First-principles data

Task: estimate the ωB97M-V//ωB97X-D3(BJ) result for the O-loss channel forming PO(OH)⁻ in DEA to gaseous PO₂(OH) (remark: not checked against measurements).
Answer: thermochemical onset at 0 K 4.61 eV

Q: What does CCSD(T)//ωB97X-D3(BJ) give for the gas-phase electron-impact dissociative ionization Te(CF₃) + e⁻ → CF₃⁺ + Te + 2e⁻ (remark: not checked against measurements)?
A: The thermochemical onset at 0 K is 11.14 eV.

Q: What does ωB97M-V//ωB97X-D3(BJ) give for the gas-phase dissociative ionization e⁻ + SiMe3(OtBu) → SiMe2(OtBu) + CH3⁺ + 2 e⁻ (remark: not checked against measurements)?
A: The thermochemical onset at 0 K is 13.78 eV.

Q: What does r²SCAN-D4//ωB97X-D3(BJ) give for the gas-phase dissociative ionization e⁻ + Se(NMe2)(OH) → Se(NMe2)⁺ + OH + 2 e⁻ (remark: not checked against measurements)?
A: The thermochemical onset at 0 K is 10.23 eV.

Q: What does r²SCAN-D4//ωB97X-D3(BJ) give for the gas-phase dissociative ionization e⁻ + Ni(CO)3(thf) → Ni(CO)3 + THF⁺ + 2 e⁻ (thf: tetrahydrofuran) (remark: not checked against measurements)?
A: The thermochemical onset at 0 K is 9.50 eV.

Q: What does PBE0-D3(BJ)//ωB97X-D3(BJ) give for the gas-phase ion-pair formation e⁻ + aniline → C6H6N⁺ (SMILES [NH]c1ccccc1) + H⁻ + e⁻ (remark: not checked against measurements)?
A: The thermochemical onset at 0 K is 11.28 eV.

Task: estimate the ωB97M-V//ωB97X-D3(BJ) result for the gas-phase dissociative ionization e⁻ + Co(O2CH)2 → Co(O2CH)⁺ + O2CH + 2 e⁻ (remark: not checked against measurements).
Answer: thermochemical onset at 0 K 12.51 eV

Q: What does B2GP-PLYP-D3(BJ)//ωB97X-D3(BJ) give for the gas-phase ion-pair formation e⁻ + SiH3(OtBu) → SiH3⁻ + OtBu⁺ (rearranged) + e⁻ (remark: not checked against measurements)?
A: The thermochemical onset at 0 K is 9.33 eV.